* ScNbC2 [P63/mmc]: r²SCAN B0 231 GPa
* XeF₂ [I4/mmm]: r2SCAN+rVV10 B0 17 GPa; vs observed: bulk modulus 9.8 GPa (solid, 298 K)
* TaHf₂N₃ [P6₃/mmc]: r²SCAN B0 305 GPa
* Sc₄Lu₂SiS₅ [C2/m]: r²SCAN B0 96 GPa